{"formula": "Ag2Ta4O11", "sg": "R-3c, rhombohedral", "xc": "hybrid DFT (HSE06)", "net magnetization [μB/atom]": 0.00}